Simulation summary

| compound | space group | system | observed | functional | remark | result |
|---|---|---|---|---|---|---|
| Ga3AlAsSb2P | Pm | - | - | HISS+SOC | - | ω_max(Γ) of the simulation cell 423.0 cm⁻¹; formation energy referenced to the Pmm2 phases of Ga3AlAsSb3 and Ga3AlAsP3 20.93 meV atom⁻¹ |
| CuNiBi2In8 | I4/mmm | - | - | MACE-MPA-0 (machine-learned potential) | - | cell volume per atom 27.0 Å^3/atom |
| zincblende zinc oxide | - | (110)-plane biaxial strain: +0.8% | unstrained ZnO (zincite, P63mc): density 5.675 g/cm³ (298 K, theoretical, from X-ray diffraction) | r2SCAN meta-GGA | - | density ρ 5.641 g/cm^3; mean nearest-neighbour distance 1.981 Å; minimum first-shell distance around Zn 1.981 Å; maximum distance from Zn to its first-shell neighbors 1.982 Å; ε_⊥ (normal to the (110) plane) -0.791 % |
| ScZrCu2 | P4mm | - | - | r2SCAN+SOC | - | electronic density of states near the Fermi level (within about 0.2 eV) 0.863 states/eV per atom; average Fermi velocity 2.802 10⁵ m/s |
| Lu2PdAg | P4/mmm | - | - | MACE-MPA-0 (machine-learned potential) | - | frequency of the lowest Γ-point optical mode (negative values denote imaginary frequencies) 56.06 cm⁻¹ |
| Sn4Ge2SeTe5 | P3m1 | - | - | DFT (PBEsol) | - | G_VRH 27.53 GPa; VRH-averaged elastic modulus E 68.05 GPa; single-crystal elastic constant C11 89.19 GPa; single-crystal elastic constant C12 20.02 GPa; single-crystal elastic constant C13 29.46 GPa |
| Al2Se5 | I4/m | fixed In2Se5 cell | - | MS2 | - | computed direct band gap 2.011 eV |
| Sr5CaGa4As8 | C2 | - | - | HSE06 hybrid DFT | - | enthalpy of formation -1.01 eV atom⁻¹ |
| β-diniobium carbide | - | - | - | DFT-LDA | - | electronic density of states near the Fermi level (within about 0.2 eV) 0.484 states/eV per atom |
| LuF3 (lutetium fluoride) | Pm-3m | optimized from Pm-3m input geometry | - | PET-OMat-S (machine-learned potential) | - | cell volume per atom 19.2 Å^3/atom |
| Ta2Nb3W | Cm | - | - | revTPSS | doubtful: it includes the strain energy of another functional's geometry | enthalpy of formation -0.01 eV atom⁻¹ |
| In2GaP3 | P3m1 | (0001)-plane biaxial strain: -0.75% | - | QSGW | - | computed direct band gap 1.760 eV |